First-principles data

Task: estimate the HSE06 on r2SCAN geometries result for an In atom (with a share of the trapped electrons; neighbours O at 2.12, 2.14 and 2.34 Å; nearest metal Zn at 2.82 Å; 1.46 Å from the defect) at an O vacancy (charge 0; the missing O was bonded to 2 In and 2 Zn; nearest metals In at 1.5 Å, Zn at 2.3 Å, In at 2.3 Å, Zn at 3.3 Å and Ga at 3.4 Å) in low-density a-InGaZnO$_4$ (ρ = 5.24 g/cm³) (remark: such values missed their lab check, which had only other elements; a learned potential made the glass).
Answer: quadrupole coupling C_Q of ¹¹⁵In 419 MHz and field-gradient asymmetry η 0.68